Formula; Theory; Lu-N distance to the leaving ligand in the reactant [Å]; Total Wiberg-Mayer bond order to the leaving ligand; Relaxed force constant of the bond that breaks [N/m]; Bader charge on the leaving ligand in the reactant [e]; Electronic dissociation energy to unrelaxed fragments [kJ/mol]
gas-phase reaction Lu(NMe2)3 → Lu(NMe2)2 + NMe2; PBE0-D3(BJ); 2.115; 0.90; 237; -0.69; 334